DFT results

formula, symmetry, theory, result
CaGdON, #123, r2SCAN, site-projected magnetic moment of Gd 6.91 Bohr magnetons; site-projected magnetic moment of N -0.09 Bohr magnetons
Ti4Mn3Cu, P4/mmm, r2SCAN, optical absorption per unit volume of a small spherical particle in water between 400 and 700 nm 11 μm²/μm³; optical absorption per unit volume of a small spherical particle in water between 700 and 1350 nm 4.9 μm²/μm³